DFT results

We ran GGA-PBEsol on a Ta substitutional on vanadium (Ta_V) in zirconium vanadium carbide (ZrVC₂) (space group R3̄m) (1 of 7 replaced) and found that its electronic DOS in a window of about ±0.4 eV centered on the Fermi energy is 0.402 states/eV per atom.

When Sr2Pd4As2BiP (space group P4mm) is calculated with GGA-PBE, the electronic DOS in a window of about ±0.4 eV centered on the Fermi energy is 0.477 states/eV per atom.

We ran r²SCAN+rVV10+SOC on Zr10CuAuSn6 (space group P-31m) and found that its electronic DOS in a window of about ±0.4 eV centered on the Fermi energy is 0.710 states/eV per atom and its ΔE_mix vs. P63/mcm Zr₅CuSn₃ and P63/mcm Zr₅AuSn₃ is -1.209 meV atom⁻¹.

When a Hf substitutional on Y (Hf_Y) in hexagonal Laves phase Os₂Y (25% Hf-doped) is calculated with LDA, the electronic DOS in a window of about ±0.4 eV centered on the Fermi energy is 0.935 states/eV per atom.

We ran GGA-PBE on TaSi5C6 (space group P3m1) and found that its electronic DOS in a window of about ±0.4 eV centered on the Fermi energy is 0.181 states/eV per atom.

We ran PBE+D3(BJ) on Ta2Se4S (space group Cm) and found that its electronic DOS in a window of about ±0.4 eV centered on the Fermi energy is 0.373 states/eV per atom.

We ran r²SCAN on a P substitutional on S (P_S) (site 1 of 2) in GeSSe (space group P3m1) (25% P-doped) and found that its electronic DOS in a window of about ±0.4 eV centered on the Fermi energy is 0.236 states/eV per atom.

When rock-salt LuS (space group Fm3̄m) is calculated with WC, the electronic DOS in a window of about ±0.4 eV centered on the Fermi energy is 0.398 states/eV per atom.

When a neutral Rh vacancy defect (Vac_Rh) in Ru-Rh-Al compound RuRhAl₂ (space group P4/mmm) (32-atom host supercell) is calculated with GGA-PBE (remark: doubtful), the electronic DOS in a window of about ±0.4 eV centered on the Fermi energy is 0.406 states/eV per atom.

We ran AM05 on TiWSi4 (space group F222) and found that its electronic DOS in a window of about ±0.4 eV centered on the Fermi energy is 0.347 states/eV per atom.

We ran optB88-vdW on a neutral Zr vacancy in ZrTiSi4 (space group Amm2) (30-atom cell) and found that its electronic DOS in a window of about ±0.4 eV centered on the Fermi energy is 0.280 states/eV per atom.

When a freestanding sheet of Nb₃S₃Te₂Se is calculated with GGA-PBEsol (remark: doubtful: the average over energy may be far from the value at the Fermi level itself, and can even change the other way), the electronic DOS in a window of about ±0.4 eV centered on the Fermi energy is 0.742 states/eV per atom.

When a neutral Se vacancy defect (Vac_Se) (site 4 of 4) in niobium tungsten selenide (NbW₃Se₈) (space group Pmm2) (24-atom host supercell) is calculated with r²SCAN+D3(BJ) (remark: doubtful: the average over energy may be far from the value at the Fermi level itself, and can even change the other way), the electronic DOS in a window of about ±0.4 eV centered on the Fermi energy is 0.152 states/eV per atom.

When W substituting for Hf in HfZrC (space group Pmn21) (1 in 8) is calculated with optB86b-vdW, the electronic DOS in a window of about ±0.4 eV centered on the Fermi energy is 0.599 states/eV per atom.

We ran RPBE on Ge substituting for Sb in In2PSb (space group P3m1) (under +0.5% of biaxial strain in the (0001) plane, 1 in 9) and found that its electronic DOS in a window of about ±0.4 eV centered on the Fermi energy is 0.108 states/eV per atom.

We ran LDA on a W substitutional on Ta (W_Ta) in hafnium tantalum carbide (HfTaC₂) (space group R3̄m) (25% W-doped) and found that its electronic DOS in a window of about ±0.4 eV centered on the Fermi energy is 0.291 states/eV per atom.

When silver barium nitride (AgBa₃N) (space group P6₃/mmc) is calculated with LDA (remark: doubtful), the electronic DOS in a window of about ±0.4 eV centered on the Fermi energy is 0.762 states/eV per atom.

We ran GGA-PBE on Ga substituting for Si (site 4 of 5) in Sn3Si5 (space group P3m1) (1 in 20) and found that its electronic DOS in a window of about ±0.4 eV centered on the Fermi energy is 0.179 states/eV per atom.

When zirconium tungsten telluride (ZrW₃Te₈) (space group Pm) is calculated with GGA-PBEsol, the electronic DOS in a window of about ±0.4 eV centered on the Fermi energy is 0.477 states/eV per atom.

When a Nb substitutional on W (Nb_W) (3-fold site) in Ti₂W₂C₃Si (space group P3̄m1) (8.33% Nb-doped) is calculated with GGA-PBEsol, the electronic DOS in a window of about ±0.4 eV centered on the Fermi energy is 0.409 states/eV per atom.

When a Ge substitutional on Sb (Ge_Sb) in Mn₂Na₂AsSb (space group P4mm) (1 of 4 replaced) is calculated with LDA (remark: not the ground state), the electronic DOS in a window of about ±0.4 eV centered on the Fermi energy is 0.664 states/eV per atom, the spin polarization around the Fermi energy is -10.56 %, the total spin magnetic moment of the cell is 18.02 μB and the largest single-site spin moment (m_max) is 2.533 μB.

When VNbS4 (space group Cmmm) is calculated with GGA-PBE, the electronic DOS in a window of about ±0.4 eV centered on the Fermi energy is 0.657 states/eV per atom.

When CuPt-ordered Ga2AsSb (space group R3m) is calculated with LDA (remark: doubtful), the electronic DOS in a window of about ±0.4 eV centered on the Fermi energy is 0.062 states/eV per atom.

When a neutral Sn vacancy defect (Vac_Sn) in SnCSi₆ (space group R3m) (32-atom host supercell) is calculated with vdW-DF-cx, the electronic DOS in a window of about ±0.4 eV centered on the Fermi energy is 0.243 states/eV per atom.

When a neutral Ti vacancy defect (Vac_Ti) (site 1 of 2) in hafnium titanium nitride (HfTiN₂) (space group P2/m) (24-atom host supercell) is calculated with GGA-PBE, the electronic DOS in a window of about ±0.4 eV centered on the Fermi energy is 0.335 states/eV per atom.

We ran r²SCAN+SOC on a neutral Si-on-W antisite (Si_W) in tantalum tungsten silicide (TaWSi₄) (space group Cmmm) (36-atom host supercell) and found that its electronic DOS in a window of about ±0.4 eV centered on the Fermi energy is 0.216 states/eV per atom.

We ran LAK on Au substituting for Ag (next to 9 Ag and 3 In) in Ag3In (space group P-6m2) (16.7% Au) (remark: doubtful) and found that its electronic DOS in a window of about ±0.4 eV centered on the Fermi energy is 0.305 states/eV per atom.

When a Li substitutional on Ga (Li_Ga) in Ti-Cu-Ga compound TiCu₆Ga (space group P4/mmm) (1 of 4 replaced) is calculated with GGA-PBE, the electronic DOS in a window of about ±0.4 eV centered on the Fermi energy is 0.665 states/eV per atom.

We ran GGA-PBEsol on Pd₂TeSe₃ (space group P2₁) and found that its electronic DOS in a window of about ±0.4 eV centered on the Fermi energy is 0.562 states/eV per atom.

We ran GGA-PBE on a Sn substitutional on Bi (Sn_Bi) in In-Bi compound InBi (space group P4/nmm) (biaxial ε_∥ = +0.5% on (001), 6.25% Sn) and found that its electronic DOS in a window of about ±0.4 eV centered on the Fermi energy is 0.407 states/eV per atom.

When TiZrCN (space group R3m) is calculated with rev-vdW-DF2, the electronic DOS in a window of about ±0.4 eV centered on the Fermi energy is 0.335 states/eV per atom.

When Zn substituting for Fe in FeCoNi (space group P3m1) (1 in 9) is calculated with GGA-PBEsol, the electronic DOS in a window of about ±0.4 eV centered on the Fermi energy is 1.182 states/eV per atom, the spin polarization around the Fermi energy is -50.22 %, the total spin magnetic moment of the cell is 39.51 μB and the largest single-site spin moment (m_max) is 2.427 μB.